We ran ωB97M(2)//PBE0-D3(BJ) on the gas-phase reaction SnH2(C2H4) → SnH2 + C2H4 (remark: not checked against measurements) and found that its bond dissociation enthalpy, ΔH_298 is 54.0 kJ/mol.
We ran r2SCAN-D4//PBE0-D3(BJ) on the gas-phase reaction TaEtF4 → TaEtF3 + F and found that its bond dissociation enthalpy, ΔH_298 is 597.9 kJ/mol.
When the gas-phase reaction Ta(NtBu)F3 → Ta(NtBu)F2 + F is calculated with r2SCAN-D4//PBE0-D3(BJ), the bond dissociation enthalpy, ΔH_298 is 626.4 kJ/mol.
When the gas-phase reaction CoCp(CO)(CNMe) → CoCp(CO) + CNMe (CNMe: methyl isocyanide) is calculated with ωB97M(2)//PBE0-D3(BJ) (remark: this method missed its lab check; far from the other functionals), the bond dissociation enthalpy, ΔH_298 is 296.7 kJ/mol.
We ran PBE0-D3(BJ) on the gas-phase reaction BMe2(NHtBu) → BMe2 + NHtBu (remark: not checked against measurements) and found that its bond dissociation enthalpy, ΔH_298 is 520.2 kJ/mol and its reaction entropy change at 298 K, 1 bar is 201 J/(mol K).
We ran r2SCAN-D4//PBE0-D3(BJ) on the gas-phase reaction ZrCl(NMe2)3 → Zr(NMe2)3 + Cl (remark: not checked against measurements) and found that its bond dissociation enthalpy, ΔH_298 is 524.5 kJ/mol.
We ran ωB97M-V//PBE0-D3(BJ) on the gas-phase reaction GeMe3(NEtMe) → GeMe2(NEtMe) + Me and found that its bond dissociation enthalpy, ΔH_298 is 322.4 kJ/mol, its Δ_rG (298 K, 1 bar) is 274 kJ/mol, its Δ_rG (500 K, 1 bar) is 240 kJ/mol and its Δ_rG (700 K, 1 bar) is 207 kJ/mol.
When the gas-phase reaction PBr2 → PBr + Br is calculated with PBE0-D3(BJ), the bond dissociation enthalpy, ΔH_298 is 267.5 kJ/mol and the reaction entropy change at 298 K, 1 bar is 113 J/(mol K).
When the gas-phase reaction WO2Cl2 → WOCl2 + O is calculated with ωB97M-V//PBE0-D3(BJ) (remark: not checked against measurements; unsure, as CCSD(T) disagrees; a ground state's spin is unsure), the bond dissociation enthalpy, ΔH_298 is 654.8 kJ/mol, the Δ_rG (298 K, 1 bar) is 607 kJ/mol, the Δ_rG (500 K, 1 bar) is 575 kJ/mol and the Δ_rG (700 K, 1 bar) is 543 kJ/mol.
When the gas-phase reaction LaCl2(NHtBu) → LaCl2 + NHtBu is calculated with ωB97M(2)//PBE0-D3(BJ) (remark: not checked against measurements), the bond dissociation enthalpy, ΔH_298 is 396.7 kJ/mol.
We ran ωB97M(2)//PBE0-D3(BJ) on the gas-phase reaction InCl(OH)2 → In(OH)2 + Cl (remark: not checked against measurements) and found that its bond dissociation enthalpy, ΔH_298 is 368.2 kJ/mol.
We ran ωB97M-V//PBE0-D3(BJ) on the gas-phase reaction Rh(MeCp)(chd) → Rh(chd) + MeCp (chd: 1,3-cyclohexadiene) (remark: not checked against measurements; unsure, as CCSD(T) disagrees; a structure keeps a stray imaginary mode) and found that its bond dissociation enthalpy, ΔH_298 is 429.2 kJ/mol, its Δ_rG (298 K, 1 bar) is 363 kJ/mol, its Δ_rG (500 K, 1 bar) is 317 kJ/mol and its Δ_rG (700 K, 1 bar) is 273 kJ/mol.
We ran ωB97M-V//PBE0-D3(BJ) on the gas-phase reaction GaCl2(StBu) → GaCl2 + StBu (remark: not checked against measurements) and found that its bond dissociation enthalpy, ΔH_298 is 322.1 kJ/mol, its Δ_rG (298 K, 1 bar) is 267 kJ/mol, its Δ_rG (500 K, 1 bar) is 228 kJ/mol and its Δ_rG (700 K, 1 bar) is 188 kJ/mol.
We ran ωB97M(2)//PBE0-D3(BJ) on the gas-phase reaction MgCp2(CO) → MgCp2 + CO (remark: not checked against measurements; a ligand is only loosely held) and found that its bond dissociation enthalpy, ΔH_298 is 4.8 kJ/mol.
We ran CCSD(T)//PBE0-D3(BJ) on the gas-phase reaction BCl2(NiPr2) → BCl2 + NiPr2 (remark: not checked against measurements) and found that its bond dissociation enthalpy, ΔH_298 is 508.4 kJ/mol.
When the gas-phase reaction SbCl2 → SbCl + Cl is calculated with PBE0-D3(BJ), the bond dissociation enthalpy, ΔH_298 is 318.6 kJ/mol and the reaction entropy change at 298 K, 1 bar is 106 J/(mol K).
When the gas-phase reaction IrCp(CO)(PMe3) → IrCp(CO) + PMe3 is calculated with PBE0-D3(BJ) (remark: not checked against measurements; a ground state's spin is unsure), the bond dissociation enthalpy, ΔH_298 is 304.6 kJ/mol and the reaction entropy change at 298 K, 1 bar is 183 J/(mol K).
We ran CCSD(T)//PBE0-D3(BJ) on the gas-phase reaction Te(iBu)2 → Te(iBu) + iBu and found that its bond dissociation enthalpy, ΔH_298 is 224.2 kJ/mol.
We ran ωB97M-V//PBE0-D3(BJ) on the gas-phase reaction Fe(CO)3 → Fe(CO)2 + CO (remark: this method missed its lab check; spin-contaminated) and found that its bond dissociation enthalpy, ΔH_298 is 117.1 kJ/mol, its Δ_rG (298 K, 1 bar) is 75 kJ/mol, its Δ_rG (500 K, 1 bar) is 45 kJ/mol and its Δ_rG (700 K, 1 bar) is 16 kJ/mol.
When the gas-phase reaction AlMeCl2(OMe2) → AlMeCl2 + Me2O is calculated with ωB97M-V//PBE0-D3(BJ) (remark: this method missed its lab check), the bond dissociation enthalpy, ΔH_298 is 117.1 kJ/mol, the Δ_rG (298 K, 1 bar) is 70 kJ/mol, the Δ_rG (500 K, 1 bar) is 38 kJ/mol and the Δ_rG (700 K, 1 bar) is 7 kJ/mol.
When the gas-phase reaction GaF2Cl → GaF2 + Cl is calculated with ωB97M-V//PBE0-D3(BJ) (remark: not checked against measurements), the bond dissociation enthalpy, ΔH_298 is 399.3 kJ/mol, the Δ_rG (298 K, 1 bar) is 360 kJ/mol, the Δ_rG (500 K, 1 bar) is 333 kJ/mol and the Δ_rG (700 K, 1 bar) is 306 kJ/mol.
We ran PBE0-D3(BJ) on the gas-phase reaction In(NH2)2(NMe2) → In(NH2)2 + NMe2 (remark: not checked against measurements) and found that its bond dissociation enthalpy, ΔH_298 is 221.1 kJ/mol and its reaction entropy change at 298 K, 1 bar is 178 J/(mol K).
When the gas-phase reaction YCl3(OMe2) → YCl3 + Me2O is calculated with r2SCAN-D4//PBE0-D3(BJ) (remark: not checked against measurements), the bond dissociation enthalpy, ΔH_298 is 132.6 kJ/mol.
When the gas-phase reaction SiCl2(NMe2)2 → SiCl2(NMe2) + NMe2 is calculated with PBE0-D3(BJ) (remark: not checked against measurements), the bond dissociation enthalpy, ΔH_298 is 386.7 kJ/mol and the reaction entropy change at 298 K, 1 bar is 202 J/(mol K).
We ran r2SCAN-D4//PBE0-D3(BJ) on the gas-phase reaction Ru(MeCp)(dmpd) → Ru(MeCp) + dmpd (dmpd: 2,4-dimethylpentadienyl) (remark: not checked against measurements) and found that its bond dissociation enthalpy, ΔH_298 is 496.3 kJ/mol.
When the gas-phase reaction NbF4I → NbF4 + I is calculated with ωB97M-V//PBE0-D3(BJ) (remark: not checked against measurements), the bond dissociation enthalpy, ΔH_298 is 184.1 kJ/mol, the Δ_rG (298 K, 1 bar) is 144 kJ/mol, the Δ_rG (500 K, 1 bar) is 116 kJ/mol and the Δ_rG (700 K, 1 bar) is 88 kJ/mol.
When the gas-phase reaction BCl3(NCMe) → BCl3 + MeCN (NCMe: acetonitrile) is calculated with r2SCAN-D4//PBE0-D3(BJ) (remark: this method missed its lab check), the bond dissociation enthalpy, ΔH_298 is 35.0 kJ/mol.
We ran CCSD(T)//PBE0-D3(BJ) on the gas-phase reaction Mo(PF3)5 → Mo(PF3)4 + PF3 and found that its bond dissociation enthalpy, ΔH_298 is 161.7 kJ/mol.
We ran CCSD(T)//PBE0-D3(BJ) on the gas-phase reaction InH2(NH2) → InH(NH2) + H (remark: not checked against measurements) and found that its bond dissociation enthalpy, ΔH_298 is 304.0 kJ/mol.
When the gas-phase reaction Co(dmamp)2 → Co(dmamp) + dmamp (dmamp: 1-dimethylamino-2-methyl-2-propoxo) is calculated with ωB97M(2)//PBE0-D3(BJ) (remark: not checked against measurements; far from the other functionals), the bond dissociation enthalpy, ΔH_298 is 517.0 kJ/mol.
When the gas-phase reaction HfHCl3 → HfHCl2 + Cl is calculated with CCSD(T)//PBE0-D3(BJ) (remark: not checked against measurements), the bond dissociation enthalpy, ΔH_298 is 522.3 kJ/mol.
When the gas-phase reaction TaCl5(CO) → TaCl5 + CO is calculated with CCSD(T)//PBE0-D3(BJ) (remark: not checked against measurements), the bond dissociation enthalpy, ΔH_298 is 33.6 kJ/mol.